{"compound": "the gas-phase dissociative ionization e⁻ + SbH2Br → SbHBr + H⁺ + 2 e⁻", "method": "B2GP-PLYP-D3(BJ)//ωB97X-D3(BJ)", "remark": "not checked against measurements", "thermochemical threshold energy at 0 K [eV]": 16.17}
{"compound": "gas-phase ion-pair formation e⁻ + BCl3(PMe3) → BCl2(PMe3)⁺ + Cl⁻ + e⁻", "method": "r2SCAN-D4//ωB97X-D3(BJ)", "remark": "not checked against measurements", "thermochemical threshold energy at 0 K [eV]": 6.40}
{"compound": "dissociative electron attachment to gas-phase NbF5(PH3) producing NbF5⁻ and PH3", "method": "ωB97M-V//ωB97X-D3(BJ)", "remark": "not checked against measurements", "thermochemical threshold energy at 0 K [eV]": -1.50}
{"compound": "the gas-phase dissociative electron attachment e⁻ + Pt(CO)2(PH3) → Pt(CO)2⁻ + PH3", "method": "B2GP-PLYP-D3(BJ)//ωB97X-D3(BJ)", "remark": "not checked against measurements", "thermochemical threshold energy at 0 K [eV]": 0.11}
{"compound": "gas-phase dissociative ionization e⁻ + GeH2(py) → GeH(py)⁺ + H + 2 e⁻", "system": "py: pyridine", "method": "PBE0-D3(BJ)//ωB97X-D3(BJ)", "remark": "not checked against measurements", "thermochemical threshold energy at 0 K [eV]": 8.65}
{"compound": "the gas-phase dissociative electron attachment e⁻ + SiCl(OMe)2 → Si(OMe)2 + Cl⁻", "method": "B2GP-PLYP-D3(BJ)//ωB97X-D3(BJ)", "remark": "not checked against measurements", "thermochemical threshold energy at 0 K [eV]": -0.78}
{"compound": "gas-phase ion-pair formation e⁻ + i-C3F7CN → CF3CFCN⁻ + CF3⁺ + e⁻", "system": "parent molecule: heptafluoroisobutyronitrile", "method": "PBE0-D3(BJ)//ωB97X-D3(BJ)", "remark": "not checked against measurements", "thermochemical threshold energy at 0 K [eV]": 9.70}
{"compound": "gas-phase EI fragmentation pathway CoI(CO)2 + e⁻ → Co(CO)2 + I⁺ + 2e⁻", "method": "ωB97M-V//ωB97X-D3(BJ)", "remark": "not checked against measurements; the double hybrid and the other functionals disagree; includes a large, rough spin-orbit shift", "thermochemical threshold energy at 0 K [eV]": 13.07}
{"compound": "gas-phase ion-pair formation e⁻ + Co(CO)(NO)(SMe2) → Co(CO)(SMe2)⁺ + NO⁻ + e⁻", "method": "B2GP-PLYP-D3(BJ)//ωB97X-D3(BJ)", "remark": "not checked against measurements", "thermochemical threshold energy at 0 K [eV]": 7.34}
{"compound": "gas-phase dissociative ionization e⁻ + CuCp(C2Me2) → CuCp⁺ + MeC≡CMe + 2 e⁻", "system": "C2Me2: 2-butyne", "method": "PBE0-D3(BJ)//ωB97X-D3(BJ)", "remark": "not checked against measurements", "thermochemical threshold energy at 0 K [eV]": 9.19}
{"compound": "gas-phase dissociative ionization e⁻ + SnMe(OMe)3 → Sn(OMe)3⁺ + CH3 + 2 e⁻", "method": "ωB97M-V//ωB97X-D3(BJ)", "remark": "not checked against measurements", "thermochemical threshold energy at 0 K [eV]": 10.52}
{"compound": "the gas-phase ion-pair formation e⁻ + In(OMe)2 → In(OMe)⁺ + OCH3⁻ + e⁻", "method": "CCSD(T)//ωB97X-D3(BJ)", "remark": "not checked against measurements", "thermochemical threshold energy at 0 K [eV]": 7.97}